Simulation summary

monoclinic magnesium silver gallium telluride (MgAgGaTe₃) [Cm] / PET-MAD-S 1.6 (machine-learned potential) / volume 31.8 Å³/atom
tetragonal Fe₇Ir intermetallic [I4/mmm] / SevenNet-0 (machine-learned potential) / volume 12.3 Å³/atom
tetragonal europium silicide (EuSi₂) [I4₁/amd] / HISS / density of states within about 0.2 eV of the Fermi level 0.211 states/eV per atom / spin polarisation near the Fermi level 2.65 % / largest spin moment on one atom 6.849 μB
trigonal SiSe₂ [P3̄m1] / LDA / energy of formation -0.36 eV/atom; vs expt.: SiSe2 (phase not stated): formation enthalpy -177.6 kJ/mol (single crystal, 298.15 K, fluorine combustion calorimetry)
trigonal silver iridium sulfide (AgIrS₂) [P3̄m1] / RPA@r2SCAN / energy of formation -0.31 eV/atom
RhNiCuAl [Pmmm] / optPBE-vdW / density of states within about 0.2 eV of the Fermi level 0.448 states/eV per atom / mean Fermi velocity 3.287 10⁵ m/s
orthorhombic Pb₂Si₂CGe₃ [Cmm2] / PET-OMAD-S (machine-learned potential) / lowest optical phonon at the zone centre (negative if imaginary) -106.9 cm⁻¹
TaIr3Ga2 [P4/mmm], at 5 GPa / HSE06 / volume 14.1 Å³/atom
hexagonal Sn₃Se₂Te₄ [P6̄m2] / rVV10 / computed band gap 0.00 eV
FeRuIr4 [P2/m] / r²SCAN (remark: doubtful) / volume 13.9 Å³/atom
SrGe5Te6 [C2/m], on the lattice of SrSn5Te6 / r²SCAN (remark: doubtful) / hole mass (harmonic mean over directions) 0.403 m_e
orthorhombic TiBaO₃, +3% shear, axes [010] and [100] / DD-RSH-CAM / computed band gap 5.01 eV; vs expt.: unstrained TiBaO3 (tetragonal, P4mm): band gap 3.26 eV (298 K)
Cu2C2N2TeSe [P3m1] / SCAN0 / computed smallest direct gap 3.036 eV
hexagonal ordered Hf₀.₂₅Zr₀.₇₅P [P6̄m2] / r²SCAN / volume 18.5 Å³/atom
hexagonal lanthanum copper tin selenide (La₃CuSnSe₇) [P6₃] / PBEsol0 / computed smallest direct gap 3.049 eV
rhombohedral molybdenum cobalt silicide (MoCo₃Si₄) [R3], biaxially strained by -1% in the (0001) plane / OFR2 / density of states within about 0.2 eV of the Fermi level 0.726 states/eV per atom
hexagonal AlHf₄C₂As [P6̄m2] / SCAN / density of states within about 0.2 eV of the Fermi level 0.401 states/eV per atom
AlTi₂C MAX phase / RPA@r2SCAN (remark: doubtful: it includes the strain energy of another functional's geometry) / energy of formation -0.74 eV/atom
MnIrCoGe [F-43m] / r2SCAN-L / volume 13.2 Å³/atom
orthorhombic Os₄Sr₂GeP₃ [Amm2], pressurized to 3 GPa / N12 / density of states within about 0.2 eV of the Fermi level 0.374 states/eV per atom
orthorhombic Sr₂Si / MS2 / mean electron mass 0.26 m_e
trigonal Ti₂WPt₃ intermetallic [P3m1], pressurized to 9 GPa / r²SCAN (remark: doubtful: the average over energy may be far from the value at the Fermi level itself, and can even change the other way) / density of states within about 0.2 eV of the Fermi level 0.702 states/eV per atom
cubic copper manganese selenide (CuMn₂Se₄) [Fd3̄m], moments aligned in the same direction / HSE06 / largest spin moment on one atom 3.911 μB
cubic scandium nickel boride (Sc₂Ni₆B) [Fm3̄m] / SevenNet-0 (machine-learned potential) / energy of formation -0.56 eV/atom